Simulation summary

At the PBEsol level, the Zr₄CoPd(101) surface (P4/mcc) (6.2 Å film) shows a density of states within about 0.2 eV of the Fermi level of 1.235 states/eV per atom.
At the WC level, the Ca₂Pd₆Ge₃(10-10) surface (P-62m) (12.6 Å film) shows a density of states within about 0.2 eV of the Fermi level of 0.459 states/eV per atom.
According to LDA, the (100) surface of Au3Ag4Sn2 (C2/m) (8.9 Å film) (remark: doubtful) has a density of states within about 0.2 eV of the Fermi level of 0.302 states/eV per atom.
According to LDA, TaSn2S6 (C2/m) has a density of states within about 0.2 eV of the Fermi level of 0.191 states/eV per atom.
According to PBEsol, the LaAg₂Zn(10-10) surface (R-3m) (7.9 Å film) has a density of states within about 0.2 eV of the Fermi level of 0.739 states/eV per atom.
At the r2SCAN level, a (110) surface slab of HfAuAg (about 8 Å thick, with Hg for the outermost Ag) shows a density of states within about 0.2 eV of the Fermi level of 0.636 states/eV per atom.
According to PBEsol, the Nb(001) surface (Cccm) (14.4 Å film) has a density of states within about 0.2 eV of the Fermi level of 1.090 states/eV per atom.
According to HSE06, the BaRu₂O₆(100) surface (Pbam) (12.0 Å film) has a density of states within about 0.2 eV of the Fermi level of 0.371 states/eV per atom.
At the mBEEF level, the AgCu₂(11-20) surface (P3₁12) (8.4 Å film) shows a density of states within about 0.2 eV of the Fermi level of 0.263 states/eV per atom.
At the optPBE-vdW level, the (11-20) surface of Nb2GaN (P63/mmc) (7.8 Å film) shows a density of states within about 0.2 eV of the Fermi level of 0.677 states/eV per atom.
At the HSE06 level, the TaFeGe(10-10) surface (P-62m) (21.4 Å film) shows a density of states within about 0.2 eV of the Fermi level of 0.351 states/eV per atom, a spin polarisation near the Fermi level of 6.17 % and a largest spin moment on one atom of 3.056 μB.
According to r2SCAN, the Fe₂C(010) surface (Pbcm) (9.7 Å film) has a density of states within about 0.2 eV of the Fermi level of 0.534 states/eV per atom, a spin polarisation near the Fermi level of -30.72 % and a largest spin moment on one atom of 3.053 μB.
According to r2SCAN, the ScPdAu₄(010) surface (C2/m) (17.3 Å film) has a density of states within about 0.2 eV of the Fermi level of 0.407 states/eV per atom.
According to PBEsol, the (001) surface of CaIrO3 (Pnma) (5.3 Å film) has a density of states within about 0.2 eV of the Fermi level of 0.625 states/eV per atom.
According to LDA+SOC, the HfAuAl(11-20) surface (P-6m2) (11.0 Å film) has a density of states within about 0.2 eV of the Fermi level of 0.787 states/eV per atom.
According to N12, Ta₃Mo (C2/m) has a density of states within about 0.2 eV of the Fermi level of 1.006 states/eV per atom.
At the HSE06 level, the Sc₃Se₂S(100) surface (Immm) (3.7 Å film) shows a density of states within about 0.2 eV of the Fermi level of 0.433 states/eV per atom.
At the HSE06 level, PdAgSn4 (P4/mmm) shows a density of states within about 0.2 eV of the Fermi level of 0.334 states/eV per atom.
According to vdW-DF3-opt2, BaRh₂Zn₂ (I4/mmm) has a density of states within about 0.2 eV of the Fermi level of 0.419 states/eV per atom.
According to HISS, the LaPtGe₂(001) surface (Cmcm) (4.4 Å film) has a density of states within about 0.2 eV of the Fermi level of 0.587 states/eV per atom.
According to HSE12s, PdAu2Sn4 (C2/m) has a density of states within about 0.2 eV of the Fermi level of 0.296 states/eV per atom.
According to rMS-RPBEl, the BaRhIn₂(001) surface (Cmcm) (16.0 Å film) has a density of states within about 0.2 eV of the Fermi level of 0.593 states/eV per atom.
According to r2SCAN, a (100) surface slab of BaAu₂InSn (about 9 Å thick, with Ag for the outermost Au) (remark: doubtful) has a density of states within about 0.2 eV of the Fermi level of 0.428 states/eV per atom.
According to r2SCAN, the CaAuInGa(010) surface (Cmc2₁) (5.3 Å film) has a density of states within about 0.2 eV of the Fermi level of 0.623 states/eV per atom.
According to optB88-vdW, the Ti₂Pd₂Ag(100) surface (P4/mbm) (11.1 Å film) has a density of states within about 0.2 eV of the Fermi level of 1.305 states/eV per atom.
According to r2SCAN+SOC, Hf₂AlB₆ (P6/mmm) has a density of states within about 0.2 eV of the Fermi level of 0.135 states/eV per atom.
According to PBEsol, a (100) surface slab of Ni₂InSn₂ (about 9 Å thick ({100} on the underlying tetragonal axes), with Sb for the outermost Sn) (remark: doubtful) has a density of states within about 0.2 eV of the Fermi level of 0.538 states/eV per atom.
At the PBEsol level, the (110) surface of MgHfPtZn (F-43m) (9.1 Å film) shows a density of states within about 0.2 eV of the Fermi level of 0.608 states/eV per atom.
At the mBEEF level, the ordered InP₀.₅As₀.₅(110) surface (P4/mmm) (13.9 Å film) shows a density of states within about 0.2 eV of the Fermi level of 0.616 states/eV per atom.
At the GAM level, the TiVSi₄(001) surface (C2/m) (21.2 Å film) shows a density of states within about 0.2 eV of the Fermi level of 0.437 states/eV per atom.
According to BEEF-vdW, the Hf₄CuZn(101) surface (P4/mcc) (3.9 Å film) has a density of states within about 0.2 eV of the Fermi level of 1.431 states/eV per atom.
According to HISS, a sheet of Ta2BSe2 (R-3m) (2 layers) has a density of states within about 0.2 eV of the Fermi level of 0.234 states/eV per atom.